Computed values

With r2SCAN+rVV10, we obtain for a surface Pt atom (bonded to 9 Pt, and to C of the adsorbate; 0.2 Å above the adsorbate-free surface's top heavy atom) beside the adsorbed product of the step GaMe3 → GaMe2* + Me* on clean Pt(111) surface (adsorbate coverage of 0.94 per nm²) (remark: the program warned about the relaxation's electronic state; the product may have lower forms) a shortest bond length Pt-Pt of 2.77 Å, a longest bond length Pt-Pt of 2.93 Å and a bond length Pt-C (to the adsorbate) of 2.05 Å.